Calculated properties

At the r2SCAN+rVV10 level, a ZrSi₂ (021)/ZnSb (100) stack (remark: this method failed a lab check: work of separation) shows a work of separation per unit area of 1.12 J/m^2. According to r2SCAN+rVV10, I41/amd ZrSiO4(110) on C2/m In2Ge2O7(110) has a work of separation per unit area of 1.39 J/m^2, a shortest interfacial contact distance of 2.03 angstrom and an interfacial dipole of 0.64 eV. At the r2SCAN+rVV10 level, Mg (0001) on top of YTaO₄ (010) shows an equilibrium interface separation d_eq of 2.16 angstrom. At the r2SCAN+rVV10 with HSE06 band edges level, Ia-3 La2O3(110) on Fm-3m PbS(110) shows a valence band discontinuity ΔE_v (positive if higher in La₂O₃) of -2.25 eV. According to r2SCAN+rVV10 with dielectric-dependent hybrid r2SCAN band edges, F-43m GaAs(110) on Fd-3m Si(110) (remark: this method missed its lab check) has a conduction band discontinuity ΔE_c (positive if higher in GaAs) of 0.28 eV. In the lab, the interface of Si with GaAs shows a conduction band offset of 0.19 eV (in size, (110) face, amorphous Si on GaAs(110), photoemission). According to r2SCAN+rVV10 with HSE06 band edges, Mo₅Si₃ (100) on a PtS (101) substrate (remark: this method failed a lab check: a barrier's change between two metals on one substrate) has a barrier height Φ_Bn of 0.77 eV and a barrier height Φ_Bp of 0.79 eV. According to r2SCAN+rVV10, a PrPt₂ (100)/FeS₂ (100) stack has a shortest interfacial contact distance of 2.31 angstrom and an interfacial dipole of -1.83 eV. According to r2SCAN+rVV10 with HSE06 band edges, the Cu₂CdGeS₄ (110)/BaS (100) heterojunction has a valence band discontinuity ΔE_v (positive if higher in Cu₂CdGeS₄) of 0.52 eV and a conduction band discontinuity ΔE_c (positive if higher in Cu₂CdGeS₄) of -0.84 eV. At the r2SCAN+rVV10 with HSE06 band edges level, CoSi (111) on an AlN (0001)A substrate (remark: this method failed a lab check: a barrier's change between two metals on one substrate) shows a barrier height Φ_Bn of 2.67 eV and a barrier height Φ_Bp of 2.98 eV. At the r2SCAN+rVV10 level, a PbZrO₃ (001)/Cu₂HgSiTe₄ (001) stack shows a work of separation per unit area of 0.76 J/m^2, a shortest interfacial contact distance of 1.91 angstrom and an interfacial dipole of -0.28 eV. According to r2SCAN+rVV10 with HSE06 band edges, CuAl₂ (101) on a cubic La₂O₃ (110) substrate (remark: this method failed a lab check: a barrier's change between two metals on one substrate) has a barrier height Φ_Bn of 0.78 eV and a barrier height Φ_Bp of 4.13 eV. According to r2SCAN with HSE06 band edges, ZrRu on CdTe(001) (remark: this method failed its lab check) has a barrier height Φ_Bn of 1.05 eV and a barrier height Φ_Bp of 0.20 eV.